With HSE06+SOC, we obtain for Cu2CdGeTe2Se2 [C2] a carrier concentration n = p in the undoped material at 600 K of 1.3e+16 cm^-3 and a carrier concentration n = p in the undoped material at 900 K of 3.3e+17 cm^-3.

With HSE06+SOC, we obtain for CrB-type TaB a carrier concentration n = p in the undoped material at 300 K of 2.6e+21 cm^-3, a carrier concentration n = p in the undoped material at 600 K of 2.7e+21 cm^-3 and a carrier concentration n = p in the undoped material at 900 K of 2.7e+21 cm^-3.

Calculations on C40 CrSi2 with HSE06+SOC yield a carrier concentration n = p in the undoped material at 900 K of 1.3e+17 cm^-3.

Calculations on BiRhS [P213] with HSE06+SOC yield a carrier concentration n = p in the undoped material at 600 K of 1.6e+17 cm^-3 and a carrier concentration n = p in the undoped material at 900 K of 3.5e+18 cm^-3.

With HSE06+SOC, we obtain for MgRuSn4 [I4/mcm] a carrier concentration n = p in the undoped material at 300 K of 5e+20 cm^-3, a carrier concentration n = p in the undoped material at 600 K of 5.6e+20 cm^-3 and a carrier concentration n = p in the undoped material at 900 K of 6.4e+20 cm^-3.

Calculations on Nb2Ru3Sn2 [R3m] with r2SCAN+SOC (remark: The undoped crystal's own electrons and holes change the coefficient by 10 μV/K or more up to 10¹⁸ per cm³ at 300 K, up to 10¹⁹ at 600 K and up to 10²⁰ at 900 K, and the second set's often at heavier doping and lower temperature too. Those values, of which some even have their sign reversed, hang on the gap, and on giving electrons and holes the same relaxation time. HSE06 gives these bands a gap of 0.69 eV) yield a carrier concentration n = p in the undoped material at 300 K of 1.4e+17 cm^-3, a carrier concentration n = p in the undoped material at 600 K of 5.8e+18 cm^-3 and a carrier concentration n = p in the undoped material at 900 K of 2.8e+19 cm^-3.

Calculations on 3R-MoTe2 with HSE06+SOC yield a carrier concentration n = p in the undoped material at 600 K of 2.2e+15 cm^-3 and a carrier concentration n = p in the undoped material at 900 K of 2.2e+17 cm^-3.

Calculations on WMoS4 [Amm2] with HSE06+SOC yield a carrier concentration n = p in the undoped material at 900 K of 1.1e+16 cm^-3.

With HSE06+SOC, we obtain for Ba3SiO [Imma] a carrier concentration n = p in the undoped material at 300 K of 6.5e+15 cm^-3, a carrier concentration n = p in the undoped material at 600 K of 7.5e+17 cm^-3 and a carrier concentration n = p in the undoped material at 900 K of 5.9e+18 cm^-3.

Calculations on chalcopyrite CuInSe2 [I-42d] with r2SCAN+SOC (remark: The undoped crystal's own electrons and holes change the coefficient by 10 μV/K or more up to 10¹⁹ per cm³ at 300 K, up to 10²⁰ at 600 K and up to 10²⁰ at 900 K, and the second set's often at heavier doping and lower temperature too. Those values, of which some even have their sign reversed, hang on the gap, and on giving electrons and holes the same relaxation time. r2SCAN can close a real gap) yield a carrier concentration n = p in the undoped material at 300 K of 7e+17 cm^-3, a carrier concentration n = p in the undoped material at 600 K of 3.9e+18 cm^-3 and a carrier concentration n = p in the undoped material at 900 K of 1.1e+19 cm^-3.

Calculations on Ag2InAlSe4 [I-4] with HSE06+SOC yield a carrier concentration n = p in the undoped material at 900 K of 2.1e+15 cm^-3.

With HSE06+SOC, we obtain for PdPtS2 [Pmmm] a carrier concentration n = p in the undoped material at 600 K of 5.6e+15 cm^-3 and a carrier concentration n = p in the undoped material at 900 K of 3.2e+17 cm^-3.

With HSE06+SOC, we obtain for Ba2Sr2Bi2S [I4/mmm] a carrier concentration n = p in the undoped material at 300 K of 6.3e+13 cm^-3, a carrier concentration n = p in the undoped material at 600 K of 7.2e+16 cm^-3 and a carrier concentration n = p in the undoped material at 900 K of 1.1e+18 cm^-3.

Calculations on Ga2Se2S [Cc] with r2SCAN+SOC yield a carrier concentration n = p in the undoped material at 900 K of 2.9e+15 cm^-3.

With HSE06+SOC, we obtain for beta-K2Te2 a carrier concentration n = p in the undoped material at 600 K of 3.5e+14 cm^-3 and a carrier concentration n = p in the undoped material at 900 K of 3.6e+16 cm^-3.

Calculations on alphaII-VO(PO4) with r2SCAN+SOC yield a carrier concentration n = p in the undoped material at 900 K of 8.6e+15 cm^-3.

Calculations on Cu2MgSnTe4 [I-4] with HSE06+SOC yield a carrier concentration n = p in the undoped material at 300 K of 2.8e+14 cm^-3, a carrier concentration n = p in the undoped material at 600 K of 1.7e+17 cm^-3 and a carrier concentration n = p in the undoped material at 900 K of 2.1e+18 cm^-3.

Calculations on ZnIn2SeS3 [P2/m] with r2SCAN+SOC yield a carrier concentration n = p in the undoped material at 900 K of 2.1e+15 cm^-3.

With HSE06+SOC, we obtain for B8 MgTe a carrier concentration n = p in the undoped material at 600 K of 2.3e+14 cm^-3 and a carrier concentration n = p in the undoped material at 900 K of 2.5e+16 cm^-3.

Calculations on YCuSnSeS2 [Cmcm] with r2SCAN+SOC (remark: The undoped crystal's own electrons and holes change the coefficient by 10 μV/K or more up to 10¹⁸ per cm³ at 900 K, and the second set's often at heavier doping and lower temperature too. Those values hang on the gap, and on giving electrons and holes the same relaxation time. r2SCAN usually makes a gap too narrow. HSE06 gives these bands a gap of 1.69 eV) yield a carrier concentration n = p in the undoped material at 600 K of 2.1e+15 cm^-3 and a carrier concentration n = p in the undoped material at 900 K of 1.9e+17 cm^-3.

With HSE06+SOC, we obtain for sylvanite AgAuTe4 a carrier concentration n = p in the undoped material at 300 K of 1.5e+18 cm^-3, a carrier concentration n = p in the undoped material at 600 K of 9.5e+18 cm^-3 and a carrier concentration n = p in the undoped material at 900 K of 3e+19 cm^-3.

With r2SCAN+SOC, we obtain for antifluorite Ca2Sn (remark: The undoped crystal's own electrons and holes change the coefficient by 10 μV/K or more up to 10¹⁸ per cm³ at 600 K and up to 10²⁰ at 900 K, and the second set's often at heavier doping and lower temperature too. Those values, of which some even have their sign reversed, hang on the gap, and on giving electrons and holes the same relaxation time. r2SCAN usually makes a gap too narrow. HSE06 gives these bands a gap of 0.93 eV) a carrier concentration n = p in the undoped material at 600 K of 1.5e+17 cm^-3 and a carrier concentration n = p in the undoped material at 900 K of 4e+18 cm^-3.

Calculations on TiRhAs [Pnma] with r2SCAN+SOC (remark: The undoped crystal's own electrons and holes change the coefficient by 10 μV/K or more up to 10²¹ per cm³ at 300 K, up to 10²¹ at 600 K and up to 10²¹ at 900 K, and the second set's often at heavier doping and lower temperature too. Those values hang on the overlap, and on giving electrons and holes the same relaxation time. r2SCAN can close a real gap. HSE06 gives these bands no gap) yield a carrier concentration n = p in the undoped material at 300 K of 1.7e+20 cm^-3, a carrier concentration n = p in the undoped material at 600 K of 3.6e+20 cm^-3 and a carrier concentration n = p in the undoped material at 900 K of 6.7e+20 cm^-3.

Calculations on BeCdGe2P4 [I-4] with r2SCAN+SOC yield a carrier concentration n = p in the undoped material at 600 K of 3e+14 cm^-3 and a carrier concentration n = p in the undoped material at 900 K of 4.1e+16 cm^-3.